{"compound": "TaNi2Te2Se", "space_group": "P2_1/m, #11", "method": "r²SCAN+rVV10", "average Bader volume of Ni [Å3]": 12.5, "average Bader volume of Ta [Å3]": 14.1, "average Bader volume of Te [Å3]": 31.9, "average Bader volume of Se [Å3]": 26.8}
{"compound": "LaSnOTe2", "space_group": "P4/nmm, #129", "method": "r²SCAN+rVV10", "average Bader volume of La [Å3]": 20.0, "average Bader volume of Sn [Å3]": 24.7, "average Bader volume of O [Å3]": 13.4, "average Bader volume of Te [Å3]": 41.0}
{"compound": "NiAs-type MgSe", "method": "DFT (r2SCAN)", "average Bader volume of Mg [Å3]": 6.0, "average Bader volume of Se [Å3]": 35.1}
{"compound": "Hf2FeRh", "space_group": "P4/mmm, #123", "method": "DFT (r2SCAN)", "average Bader volume of Hf [Å3]": 13.8, "average Bader volume of Fe [Å3]": 17.2, "average Bader volume of Rh [Å3]": 21.1}
{"compound": "Ir2CrGa", "space_group": "I4/mmm", "method": "DFT (r2SCAN)", "average Bader volume of Ir [Å3]": 17.8, "average Bader volume of Cr [Å3]": 9.1, "average Bader volume of Ga [Å3]": 10.2}
{"compound": "EuCuSeF", "space_group": "P4/nmm, #129", "method": "DFT (r2SCAN)", "average Bader volume of Eu [Å3]": 18.3, "average Bader volume of Cu [Å3]": 13.4, "average Bader volume of Se [Å3]": 26.1, "average Bader volume of F [Å3]": 13.0}
{"compound": "TlCeCdTe3", "space_group": "Cmcm, #63", "method": "r²SCAN+rVV10", "average Bader volume of Tl [Å3]": 32.1, "average Bader volume of Ce [Å3]": 22.6, "average Bader volume of Cd [Å3]": 22.0, "average Bader volume of Te [Å3]": 43.1}
{"compound": "Y2ScZrP4", "space_group": "P2/m, #10", "method": "DFT (r2SCAN)", "average Bader volume of Y [Å3]": 14.7, "average Bader volume of Sc [Å3]": 10.8, "average Bader volume of Zr [Å3]": 13.8, "average Bader volume of P [Å3]": 27.7}
{"compound": "C17H18N4S", "space_group": "P-1, #2", "method": "r²SCAN+rVV10", "average Bader volume of C [Å3]": 10.4, "average Bader volume of H [Å3]": 6.2, "average Bader volume of N [Å3]": 12.3, "average Bader volume of S [Å3]": 32.2}
{"compound": "CaLaB12", "space_group": "P4/mmm, #123", "method": "DFT (r2SCAN)", "average Bader volume of Ca [Å3]": 13.2, "average Bader volume of La [Å3]": 19.7, "average Bader volume of B [Å3]": 9.1}
{"compound": "Pt9Si2Sb", "space_group": "P4/mmm", "method": "DFT (r2SCAN)", "average Bader volume of Pt [Å3]": 16.4, "average Bader volume of Si [Å3]": 10.7, "average Bader volume of Sb [Å3]": 15.2}
{"compound": "Rb2PdRh2S4", "space_group": "Fmmm, #69", "method": "DFT (r2SCAN)", "average Bader volume of Rb [Å3]": 27.5, "average Bader volume of Pd [Å3]": 18.7, "average Bader volume of Rh [Å3]": 19.1, "average Bader volume of S [Å3]": 26.7}
{"compound": "GaMo4Se8", "space_group": "Imm2", "method": "DFT (r2SCAN)", "average Bader volume of Ga [Å3]": 14.7, "average Bader volume of Mo [Å3]": 14.2, "average Bader volume of Se [Å3]": 24.7}
{"compound": "Sc10Sb3Te3", "space_group": "P-62m, #189", "method": "DFT (r2SCAN)", "average Bader volume of Sc [Å3]": 14.4, "average Bader volume of Sb [Å3]": 37.6, "average Bader volume of Te [Å3]": 36.0}
{"compound": "Tl2AgBiBr6", "space_group": "P2_1/c, #14", "method": "r²SCAN+rVV10", "average Bader volume of Tl [Å3]": 31.1, "average Bader volume of Ag [Å3]": 19.5, "average Bader volume of Bi [Å3]": 21.9, "average Bader volume of Br [Å3]": 35.7}
{"compound": "Y4Sn2Sb", "space_group": "I-42d, #122", "method": "DFT (r2SCAN)", "average Bader volume of Y [Å3]": 18.2, "average Bader volume of Sn [Å3]": 42.3, "average Bader volume of Sb [Å3]": 41.7}
{"compound": "RbPbCuCl5", "space_group": "C2/c, #15", "method": "r²SCAN+U+rVV10", "average Bader volume of Rb [Å3]": 29.0, "average Bader volume of Pb [Å3]": 24.2, "average Bader volume of Cu [Å3]": 13.9, "average Bader volume of Cl [Å3]": 34.2}
{"compound": "Pd5Ge2", "space_group": "C2/c", "method": "DFT (r2SCAN)", "average Bader volume of Pd [Å3]": 16.4, "average Bader volume of Ge [Å3]": 12.7}
{"compound": "KNpF6", "space_group": "P-31c, #163", "method": "r²SCAN+U", "average Bader volume of K [Å3]": 20.0, "average Bader volume of Np [Å3]": 15.2, "average Bader volume of F [Å3]": 18.1}
{"compound": "PuTiO5", "space_group": "C2/m", "method": "r²SCAN+U", "average Bader volume of Pu [Å3]": 14.3, "average Bader volume of Ti [Å3]": 6.9, "average Bader volume of O [Å3]": 13.8}
{"compound": "CaCu4Ga8", "space_group": "I4/mmm, #139", "method": "DFT (r2SCAN)", "average Bader volume of Ca [Å3]": 13.3, "average Bader volume of Cu [Å3]": 13.7, "average Bader volume of Ga [Å3]": 16.4}
{"compound": "C16H16O5S", "space_group": "P-1, #2", "method": "r²SCAN+rVV10", "average Bader volume of C [Å3]": 10.0, "average Bader volume of H [Å3]": 6.4, "average Bader volume of O [Å3]": 16.3, "average Bader volume of S [Å3]": 5.5}
{"compound": "Ba10Bi4O3", "space_group": "I4/mmm", "method": "r²SCAN+rVV10", "average Bader volume of Ba [Å3]": 29.3, "average Bader volume of Bi [Å3]": 58.3, "average Bader volume of O [Å3]": 16.3}
{"compound": "Rb2SnSb2Se6", "space_group": "P-3", "method": "r²SCAN+rVV10", "average Bader volume of Rb [Å3]": 29.1, "average Bader volume of Sn [Å3]": 17.0, "average Bader volume of Sb [Å3]": 26.4, "average Bader volume of Se [Å3]": 36.9}